Computed values

Crystal, Symmetry, Method, Result
La2Pt2Ag3, C2/m, r2SCAN, unscreened plasma energy of free electrons 3.72 eV; least unscreened plasma energy over polarisations 2.98 eV; lowest plasmon 10.67 eV; sunlight absorbed by an opaque piece 45 %; daylight through a 10 nm film 35 %; width of hyperbolic range 0.00 eV
orthorhombic In₂Pt₃Sc, "Cmmm, No. 65", r2SCAN, unscreened plasma energy of free electrons 4.18 eV; least unscreened plasma energy over polarisations 2.24 eV; lowest plasmon 12.40 eV; plasmonic quality −ε1/ε2 at 633 nm 0.03; sunlight absorbed by an opaque piece 40 %; daylight through a 10 nm film 22 %
orthorhombic Pt₃Pd₄Zr, "Immm, No. 71", r2SCAN, unscreened plasma energy of free electrons 4.04 eV; least unscreened plasma energy over polarisations 3.33 eV; lowest plasmon 22.42 eV; plasmonic quality −ε1/ε2 at 633 nm 0.27; sunlight absorbed by an opaque piece 35 %; daylight through a 10 nm film 16 %
Ca2ZnGa, P4/mmm, r2SCAN, unscreened plasma energy of free electrons 5.61 eV; least unscreened plasma energy over polarisations 4.96 eV; lowest plasmon 11.36 eV; plasmonic quality −ε1/ε2 at 633 nm 0.64; sunlight absorbed by an opaque piece 30 %; daylight through a 10 nm film 38 %
tetragonal Ga₂Sc₃, "I4/mcm, No. 140", r2SCAN, unscreened plasma energy of free electrons 1.28 eV; least unscreened plasma energy over polarisations 0.90 eV; lowest plasmon 14.11 eV; plasmonic quality −ε1/ε2 at 633 nm 0.15; sunlight absorbed by an opaque piece 45 %; daylight through a 10 nm film 29 %
orthorhombic Zn₃PtNb₁₂, "Pmmm, No. 47", r2SCAN, unscreened plasma energy of free electrons 3.21 eV; least unscreened plasma energy over polarisations 2.58 eV; lowest plasmon 18.94 eV; plasmonic quality −ε1/ε2 at 633 nm 0.23; sunlight absorbed by an opaque piece 32 %; daylight through a 10 nm film 16 %
tetragonal AgNiBa₂N, "P4/mmm, No. 123", r2SCAN, unscreened plasma energy of free electrons 3.34 eV; least unscreened plasma energy over polarisations 2.89 eV; lowest plasmon 6.77 eV; sunlight absorbed by an opaque piece 53 %; daylight through a 10 nm film 44 %; width of hyperbolic range 0.00 eV
Y4Rh3Cu, P4/mmm, r2SCAN, unscreened plasma energy of free electrons 4.75 eV; lowest plasmon 10.35 eV; plasmonic quality −ε1/ε2 at 633 nm 0.43; sunlight absorbed by an opaque piece 40 %; daylight through a 10 nm film 43 %; width of hyperbolic range 0.00 eV
orthorhombic Sn₃Fe₂Mn, "Cmmm, No. 65", r2SCAN, unscreened plasma energy of free electrons 4.38 eV; least unscreened plasma energy over polarisations 4.04 eV; lowest plasmon 15.52 eV; plasmonic quality −ε1/ε2 at 633 nm 0.08; sunlight absorbed by an opaque piece 42 %; daylight through a 10 nm film 28 %
Sc2AsSe, R-3m, r2SCAN, unscreened plasma energy of free electrons 4.55 eV; least unscreened plasma energy over polarisations 4.11 eV; lowest plasmon 1.41 eV; width of clear window above plasmon 0.00 eV; sunlight absorbed by an opaque piece 59 %; daylight through a 10 nm film 53 %
hexagonal Ag₃BaTe₃, "P6₃/m, No. 176", r2SCAN+rVV10, unscreened plasma energy of free electrons 1.88 eV; least unscreened plasma energy over polarisations 1.55 eV; lowest plasmon 1.59 eV; width of clear window above plasmon 0.00 eV; sunlight absorbed by an opaque piece 73 %; daylight through a 10 nm film 80 %
orthorhombic TeSe₂, "Cmmm, No. 65", r2SCAN+rVV10, unscreened plasma energy of free electrons 3.09 eV; least unscreened plasma energy over polarisations 0.61 eV; lowest plasmon 5.66 eV; sunlight absorbed by an opaque piece 46 %; daylight through a 10 nm film 26 %; width of hyperbolic range 1.93 eV
rhombohedral GaIr₂Sc₄, "R3̄m, No. 166", r2SCAN, unscreened plasma energy of free electrons 2.97 eV; least unscreened plasma energy over polarisations 2.86 eV; lowest plasmon 13.49 eV; sunlight absorbed by an opaque piece 50 %; daylight through a 10 nm film 32 %; width of hyperbolic range 0.00 eV
orthorhombic AlSr₄Si₃, "Pmm2, No. 25", r2SCAN, unscreened plasma energy of free electrons 2.12 eV; least unscreened plasma energy over polarisations 0.42 eV; lowest plasmon 11.85 eV; sunlight absorbed by an opaque piece 61 %; daylight through a 10 nm film 33 %; width of hyperbolic range 0.21 eV
L12 PtFe₃, "Pm3̄m, No. 221", r2SCAN, unscreened plasma energy of free electrons 6.14 eV; plasmonic quality −ε1/ε2 at 633 nm 0.27; sunlight absorbed by an opaque piece 35 %; daylight through a 10 nm film 23 %; mean interband ε2 from 800 to 2500 nm 38
Y4InSe3, Cmmm, r2SCAN+rVV10, unscreened plasma energy of free electrons 3.38 eV; least unscreened plasma energy over polarisations 3.07 eV; lowest plasmon 12.05 eV; sunlight absorbed by an opaque piece 54 %; daylight through a 10 nm film 43 %; width of hyperbolic range 0.00 eV
orthorhombic Al₁₁Hf₄Si, "Pmmm, No. 47", r2SCAN, unscreened plasma energy of free electrons 4.52 eV; least unscreened plasma energy over polarisations 3.46 eV; lowest plasmon 16.90 eV; plasmonic quality −ε1/ε2 at 633 nm 0.00; sunlight absorbed by an opaque piece 40 %; daylight through a 10 nm film 16 %
tetragonal Tc₂PuGe₂C, "P4/mmm, No. 123", r2SCAN, unscreened plasma energy of free electrons 2.79 eV; least unscreened plasma energy over polarisations 2.45 eV; lowest plasmon 16.97 eV; sunlight absorbed by an opaque piece 46 %; daylight through a 10 nm film 22 %; width of hyperbolic range 0.00 eV
orthorhombic Ga₉In₂Ca₃, "Immm, No. 71", r2SCAN, unscreened plasma energy of free electrons 5.26 eV; least unscreened plasma energy over polarisations 4.68 eV; lowest plasmon 12.95 eV; plasmonic quality −ε1/ε2 at 633 nm 0.14; sunlight absorbed by an opaque piece 32 %; daylight through a 10 nm film 14 %
tetragonal Os₂AcSi₂, "I4/mmm, No. 139", r2SCAN, unscreened plasma energy of free electrons 4.02 eV; least unscreened plasma energy over polarisations 3.24 eV; lowest plasmon 15.36 eV; sunlight absorbed by an opaque piece 53 %; daylight through a 10 nm film 39 %; width of hyperbolic range 0.00 eV
orthorhombic PtYbGe, "Pnma, No. 62", r2SCAN, unscreened plasma energy of free electrons 3.06 eV; least unscreened plasma energy over polarisations 2.49 eV; lowest plasmon 15.34 eV; sunlight absorbed by an opaque piece 44 %; daylight through a 10 nm film 35 %; width of hyperbolic range 0.00 eV
SrCuZnGe2, I-4m2, r2SCAN, unscreened plasma energy of free electrons 4.73 eV; least unscreened plasma energy over polarisations 4.11 eV; lowest plasmon 14.11 eV; sunlight absorbed by an opaque piece 49 %; daylight through a 10 nm film 30 %; width of hyperbolic range 0.00 eV
orthorhombic SnPd₃Ti, "Cmcm, No. 63", r2SCAN, unscreened plasma energy of free electrons 3.71 eV; least unscreened plasma energy over polarisations 1.71 eV; lowest plasmon 12.36 eV; sunlight absorbed by an opaque piece 46 %; daylight through a 10 nm film 22 %; width of hyperbolic range 0.00 eV
cubic Cu₂PtPd, "Fm3̄m, No. 225", r2SCAN, unscreened plasma energy of free electrons 5.92 eV; plasmonic quality −ε1/ε2 at 633 nm 0.43; sunlight absorbed by an opaque piece 34 %; daylight through a 10 nm film 25 %; mean interband ε2 from 800 to 2500 nm 28
tetragonal Au₂Mg₃Ge, "P4/mmm, No. 123", r2SCAN, unscreened plasma energy of free electrons 8.82 eV; least unscreened plasma energy over polarisations 8.24 eV; lowest plasmon 11.53 eV; plasmonic quality −ε1/ε2 at 633 nm 3.1; sunlight absorbed by an opaque piece 13 %; daylight through a 10 nm film 29 %
Sc3MoB7, Cmcm, r2SCAN, unscreened plasma energy of free electrons 1.86 eV; least unscreened plasma energy over polarisations 1.57 eV; lowest plasmon 20.32 eV; sunlight absorbed by an opaque piece 51 %; daylight through a 10 nm film 28 %; width of hyperbolic range 0.00 eV
Ti2AuAl, P4/mmm, r2SCAN, unscreened plasma energy of free electrons 4.71 eV; least unscreened plasma energy over polarisations 3.71 eV; lowest plasmon 15.42 eV; plasmonic quality −ε1/ε2 at 633 nm 0.10; sunlight absorbed by an opaque piece 44 %; daylight through a 10 nm film 33 %
tetragonal In₃Zr, "I4/mmm, No. 139", r2SCAN, unscreened plasma energy of free electrons 4.09 eV; least unscreened plasma energy over polarisations 2.93 eV; lowest plasmon 12.95 eV; sunlight absorbed by an opaque piece 41 %; daylight through a 10 nm film 12 %; width of hyperbolic range 0.00 eV
monoclinic Ag₃PtPd₄, "C2/m, No. 12", r2SCAN, unscreened plasma energy of free electrons 5.05 eV; least unscreened plasma energy over polarisations 4.75 eV; plasmonic quality −ε1/ε2 at 633 nm 0.62; sunlight absorbed by an opaque piece 32 %; daylight through a 10 nm film 27 %; width of hyperbolic range 0.00 eV
Sc4TiRu5, P4/mmm, r2SCAN, unscreened plasma energy of free electrons 6.44 eV; least unscreened plasma energy over polarisations 5.86 eV; lowest plasmon 11.12 eV; sunlight absorbed by an opaque piece 41 %; daylight through a 10 nm film 27 %; width of hyperbolic range 0.00 eV
La3Ni4P4O2, I4/mmm, r2SCAN, unscreened plasma energy of free electrons 3.70 eV; least unscreened plasma energy over polarisations 0.32 eV; lowest plasmon 15.60 eV; sunlight absorbed by an opaque piece 51 %; daylight through a 10 nm film 52 %; width of hyperbolic range 0.46 eV
tetragonal Ga₃MgY, "I4̄m2, No. 119", r2SCAN, unscreened plasma energy of free electrons 4.88 eV; least unscreened plasma energy over polarisations 4.35 eV; lowest plasmon 13.63 eV; plasmonic quality −ε1/ε2 at 633 nm 0.00; sunlight absorbed by an opaque piece 39 %; daylight through a 10 nm film 18 %